Zr on the La site (Zr_La) in CuLaO3 (Ama2) (1 in 8) was studied in WC (remark: doubtful: it includes the strain energy of another functional's geometry), where its substitution energy E_sub equals -0.72 eV.

Within HSE06 hybrid DFT, H on the O site (H_O) (4-fold site) in α-zinc orthovanadate (1 in 16) (remark: doubtful: it includes the strain energy of another functional's geometry) is found to have a substitution energy E_sub of 4.47 eV.

Li substituting for Cu in TiNb3Co7Cu (R3m) (1 in 4) was studied in PET-MAD-S 1.6 (machine-learned potential), where its substitution energy E_sub equals 0.35 eV.

Within DFT (PBEsol), Cl on the O site (Cl_O) (site 3 of 4) in ordered Sn0.25Ge0.75O2 (P2/m) (1 in 32) is found to have a substitution energy E_sub of 4.10 eV.

Cl on the Te site (Cl_Te) in ordered ScTe0.5Se0.5 (P6_3/mmc) (1 in 8) was studied in HSE06 hybrid DFT, where its substitution energy E_sub equals 0.71 eV.

Sb on the Sn site (Sb_Sn) in SnCoNa2O4 (P2/m) (1 in 4) was studied in r2SCAN meta-GGA (remark: doubtful), where its substitution energy E_sub equals 2.00 eV.

Within DFT (PBEsol), Pt substituting for Ag in Au5Ag (P4/mmm) (1 in 4) is found to have a substitution energy E_sub of 0.17 eV.

Within BEEF-vdW, Pb substituting for Ta in Ta2NbB6 (P-31m) (1 in 6) is found to have a substitution energy E_sub of 7.89 eV.

Si on the C site (Si_C) in BaNCOI (Pnma) (1 in 8) was studied in DFT (PBEsol), where its substitution energy E_sub equals 0.54 eV.

Ti on the vanadium site (Ti_V) in CrV3Zr2 (R-3m) (1 in 12) was studied in HSE06 hybrid DFT, where its substitution energy E_sub equals 0.30 eV.

Within r2SCAN meta-GGA, As on the C site (As_C) in LaCO (C2/m) (1 in 8) (remark: doubtful: it includes the strain energy of another functional's geometry) is found to have a substitution energy E_sub of 2.15 eV.

Within r2SCAN meta-GGA, Zn on the In site (Zn_In) in Sn2InBr5 (Fmmm) (1 in 4) (remark: doubtful: the cell's symmetry or starting geometry may have kept it from a lower structure) is found to have a substitution energy E_sub of 2.05 eV.

Within r²SCAN+D3(BJ)-ATM, In substituting for Zn (site 1 of 4) in Mg3HgZn4Te8 (P3m1) (1 in 12) (remark: doubtful) is found to have a substitution energy E_sub of 0.96 eV.

Ru on the Al site (Ru_Al) in FeSi-type AlPt (1 in 16) was studied in DFT (PBEsol), where its substitution energy E_sub equals 3.60 eV.

Within PET-MAD-S 1.6 (machine-learned potential), Se on the S site (Se_S) in SnRhS (P-1) (1 in 12) is found to have a substitution energy E_sub of 0.20 eV.

Mg substituting for Cu in CaCu2O3 (Pmmn) (1 in 16) was studied in WC (remark: doubtful: it includes the strain energy of another functional's geometry), where its substitution energy E_sub equals -3.91 eV.

Ga on the Al site (Ga_Al) (site 1 of 3) in Al5Ti (C2/m) (1 in 30) was studied in r2SCAN meta-GGA, where its substitution energy E_sub equals 0.16 eV.

P on the N site (P_N) (site 4 of 4) in ordered Ta0.875Nb0.125N (C2) (1 in 24) was studied in DFT (PBEsol), where its substitution energy E_sub equals 3.05 eV.

Hf on the Zr site (Hf_Zr) in ZrLi2K2Te4 (C2) (1 in 4) was studied in vdW-DF2 (remark: doubtful: it includes the strain energy of another functional's geometry), where its substitution energy E_sub equals 0.16 eV.

Within r²SCAN+D3(BJ), H on the O site (H_O) (3-fold site) in AlLaGeO5 (C2/c) (1 in 20) is found to have a substitution energy E_sub of 6.55 eV.

Within PET-OMat-S (machine-learned potential), Pd substituting for Co in VCo3 (Pm-3m) (1 in 24) is found to have a substitution energy E_sub of 0.29 eV.

Se on the S site (Se_S) (site 2 of 2) in ordered Hf0.5Zr1.5S3 (C2/m) (1 in 18) was studied in HSE06 hybrid DFT (remark: doubtful: the cells may differ in a second way, such as a distortion that only some of them made, so their differences needn't come from the stated change), where its substitution energy E_sub equals 0.21 eV.

Cl on the O site (Cl_O) in fluorite uranium dioxide (1 in 16) was studied in HSE06 hybrid DFT (remark: doubtful: it includes the strain energy of another functional's geometry), where its substitution energy E_sub equals -0.26 eV.

Within DFT-LDA, Bi on the Ge site (Bi_Ge) (site 2 of 3) in Ge3Sb2SeTe5 (P1) (1 in 9) (remark: doubtful: it includes the strain energy of another functional's geometry) is found to have a substitution energy E_sub of -0.02 eV.

Sn substituting for In in TlSe-type InGaTe2 (I4/mcm) (1 in 8) was studied in MACE-MPA-0 (machine-learned potential) (remark: doubtful: the cell's symmetry or starting geometry may have kept it from a lower structure), where its substitution energy E_sub equals 0.32 eV.

Within r²SCAN+D3(BJ), Al substituting for Sn in HfSnTe4 (P3m1) (1 in 4) is found to have a substitution energy E_sub of -0.54 eV.

Within PET-OMat-S (machine-learned potential), Pd substituting for Pt in Y4Rh3Pt (P4/mmm) (1 in 4) is found to have a substitution energy E_sub of 0.63 eV.

Within DFT-LDA, Zn on the Au site (Zn_Au) in AuSb2S2 (P-1) (1 in 6) (remark: doubtful: it includes the strain energy of another functional's geometry) is found to have a substitution energy E_sub of 0.31 eV.

Within r²SCAN+D4, Se substituting for Bi (3-fold site) in BiAt (C2/m) (1 in 12) (remark: doubtful) is found to have a substitution energy E_sub of 0.09 eV.

Within HSE06 hybrid DFT, Cl substituting for N in MnN (Fm-3m) (1 in 16) (remark: not the ground state; doubtful: it includes the strain energy of another functional's geometry) is found to have a substitution energy E_sub of 2.13 eV.

Within r2SCAN meta-GGA, Y on the La site (Y_La) in RuLaBa2O6 (R-3) (1 in 4) (remark: not the ground state) is found to have a substitution energy E_sub of -0.76 eV.

C on the N site (C_N) (next to 3 Ga and 3 In) in GaIn2Sc3N6 (P-3m1) (1 in 18) was studied in BEEF-vdW (remark: doubtful: it includes the strain energy of another functional's geometry), where its substitution energy E_sub equals 2.71 eV.